{"formula": "SrMg4Ga3", "sg": "P4/mmm, no. 123", "case": "wavelength: 800, thickness: 10", "xc": "PBEsol, for the best-conducting or the mean polarisation", "remark": "above a zero of ε1 at 1.40 eV that is too damped to count", "energy of the lowest plasmon for the best-conducting or the mean polarisation [eV]": 11.53}
{"formula": "Pd3GaAl5", "sg": "P3m1, no. 156", "xc": "r2SCAN, for the best-conducting or the mean polarisation", "remark": "above a zero of ε1 at 2.84 eV that is too damped to count", "energy of the lowest plasmon for the best-conducting or the mean polarisation [eV]": 16.61}